| Formula | Symmetry | System | Method | Result |
|---|---|---|---|---|
| Tl2CaS2 | R-3m | temperature: 900, bands: hse06, carriers: holes, doping: 19 | strained cells' levels (r²SCAN, without spin-orbit coupling) | deformation potential E_def of the valence band 2.3 eV |
| La3BiO7 | Cmcm | temperature: 900, bands: hse06, carriers: electrons, doping: 19 | strained cells' stresses (r²SCAN) | longitudinal modulus used as AMSET input 203 GPa |